Calculated properties

Compound; Space group; Case; Functional; Result
SrAu3Zn2; P6/mmm; -; DFT-PBEsol; "lowest optical phonon at the zone centre (negative if imaginary) 46.86 cm⁻¹; resistivity from phonons at 300 K (in the basal plane) 19.74 μΩ cm; resistivity from phonons at 300 K (along c) 8.870 μΩ cm; electron-phonon coupling constant λ 0.534; electrons' mean free path at 300 K 7.934 nm"
Hf4NbMoC6; C2/m; -; BEEF-vdW; formation energy -0.78 eV per atom
Au3AlGa2O6; C2/m; -; MACE-MPA-0 (machine-learned potential); formation energy -1.51 eV per atom
CrB-type VB; -; -2.4% uniaxial deformation along [010], cell otherwise fixed; DFT-HSE06; "density of states within about 0.2 eV of the Fermi level 0.199 states/eV per atom; mean Fermi velocity 4.744 10⁵ m/s; energy relative to the unstrained cell 12.29 meV/atom; uniaxial stress, positive in tension -19.28 GPa"
ZnSiO3; P-1; -; BEEF-vdW; lowest optical phonon at the zone centre (negative if imaginary) 81.86 cm⁻¹
Sr4ZnAl; P4/mmm; -; DFT-PBEsol; "elastic constant C44 15.18 GPa; Drude plasma energy (mean over directions) 3.073 eV; Drude plasma energy (in the basal plane) 3.209 eV; Drude plasma energy (along c) 2.780 eV; resistivity times mean free path, ρλ (mean over directions) 24.39 10⁻¹⁶ Ω m²; resistivity times mean free path, ρλ (in the basal plane) 21.40 10⁻¹⁶ Ω m²"
In2Ga2AsSb3; Pmm2; -; DFT-PBEsol; "lowest optical phonon at the zone centre (negative if imaginary) 37.74 cm⁻¹; mean lattice thermal conductivity at 300 K 9.317 W/(m K); mean lattice thermal conductivity at 300 K with a single isotope of each element 9.378 W/(m K)"
NaPbIrH6; F-43m; -; LC-ωPBE; volume 11.3 Å³ per atom